Calculated properties

HSE06 predicts that LiCo2IO6 (R3) (+0.75% biaxial strain in the (10-10) plane) has a computed minimum direct energy gap of 2.324 eV, a strain-induced change in total energy of 0.759 meV atom⁻¹ and an average in-plane stress (tensile positive) of 1.876 GPa.
LDA gives IrAuF6 (R-3) a largest single-site spin moment (m$_{max}$) of 0.000 μB.
PET-OMat-S (machine-learned potential) gives Co$_6$Zn$_3$Al$_2$Ga (Cmmm) a formation energy from the elements of -0.26 eV/atom.
r2SCAN predicts that CoNiPt2 (Pmmm) (Pmmm order with 50% unlike pairs) has a DOS within ~0.4 eV of E$_F$ of 0.947 states/eV per atom, a spin polarization near the Fermi level of -59.11 % and a largest single-site spin moment (m$_{max}$) of 2.160 μB.